Simulation summary

the gas-phase reaction SnMe3(nPr) → SnHMe3 + propene by ωB97M-V//PBE0-D3(BJ) (remark: not checked against measurements) → reaction enthalpy at 298 K 96.4 kJ/mol, Gibbs energy of reaction at 298 K and 1 bar 49 kJ/mol, Gibbs energy of reaction at 500 K and 1 bar 15 kJ/mol, Gibbs energy of reaction at 700 K and 1 bar -19 kJ/mol
amorphous InGaZnO4 with 6.9 OH per nm², O atom (bonded to C; accepting an H bond from O) of intact adsorbed CO2, coverage 0.86 per nm² by r2SCAN ΔSCF on r2SCAN+rVV10 geometries (remark: not checked against measurements; one small patch, and a learned potential made the glass; the surface is metastable, as it has a lower form; at best metastable, as a reacted form is lower; a bond of the surface opens) → core-level O 1s binding-energy shift (relative to O bonded to C in gaseous CO2) -5.29 eV, initial-state part of the O 1s shift (relative to O bonded to C in gaseous CO2) -3.06 eV, final-state (screening) part of the O 1s shift (relative to O bonded to C in gaseous CO2) -2.23 eV
low-k organosilicate glass (SiCOH) with a 1:3 CH3:Si ratio (Si30C10O55H30 supercell), one N2 molecule by r2SCAN+rVV10 (remark: not checked against measurements; the glass is a bond-switching model; in some cells a structure isn't fully relaxed) → solution energy at the lowest site (from the free gas, negative if bound, median over 5 cells) -0.23 eV, solution energy at the lowest site with zero-point energy (from the free gas, negative if bound, median over 5 cells) -0.21 eV
cation-deficient wurtzite Al0.67Sc0.33N with 4.17% of cation sites vacant to compensate Ge on 12.5% of cation sites, fully relaxed, single Al24Sc16Ge6N48 SQS by HSE06 hybrid DFT (remark: this method missed its lab check) → theoretical band gap (counting any defect levels) 3.48 eV
bare Cu(111) slab, (cyclopentadienyl)tris(dimethylamido)hafnium adsorbed on a full inhibitor layer of diethyl sulfide (bound by Et2S → C4H9S* + ½ H2; 2.7 per nm²), less one molecule per cell,, slab cell with a surface area of 1.48 nm² by transition-state theory on optB88-vdW//r2SCAN+rVV10 (remark: not checked against measurements; with estimated vibrations) → Arrhenius activation energy of molecular desorption (250 °C) 1.06 eV, log10 of the rate constant of molecular desorption in s⁻¹ (150 °C) 6.4, log10 of the rate constant of molecular desorption in s⁻¹ (250 °C) 8.9, log10 of the rate constant of molecular desorption in s⁻¹ (350 °C) 10.5
Ir + Pb system (two neutral atoms in free space), lowest electronic state identified by scalar-relativistic r2SCAN → energy of the next electron configuration found above the lowest (1.4 Å apart) 0.12 eV, energy of the next electron configuration found above the lowest (1.8 Å apart) 0.16 eV, energy of the next electron configuration found above the lowest (2 Å apart) 0.62 eV, energy of the next electron configuration found above the lowest (2.2 Å apart) 0.72 eV, energy of the next electron configuration found above the lowest (2.4 Å apart) 0.75 eV
PCl3 adsorbed on bare Ru(0001), coverage 0.99 per nm², reacted: split into P (on Ru) and 3 × Cl (on Ru), 3 P-Cl bonds opened by vdW-DF2 (remark: the same calculation in r2SCAN+rVV10 missed its lab check; other products may be lower) → reactive adsorption energy from the gas (negative if exothermic) -5.49 eV
MoP4 (#15), r2SCAN-relaxed structure, a < c < b by r2SCAN + SOC + Boltzmann transport with a constant mean free path (remark: not checked against measurements; its Fermi surface is small, so slight doping could change this greatly) → transverse orbital magnetoresistance Δρ/ρ (averaged over three axes, with field times mean free path at 100 T nm) 3.4 %, transverse orbital magnetoresistance Δρ/ρ (averaged over three axes, with field times mean free path at 1000 T nm) 170 %, longitudinal orbital magnetoresistance Δρ/ρ (averaged over three axes, with field times mean free path at 100 T nm) 0.63 %, longitudinal orbital magnetoresistance Δρ/ρ (averaged over three axes, with field times mean free path at 1000 T nm) 8.1 %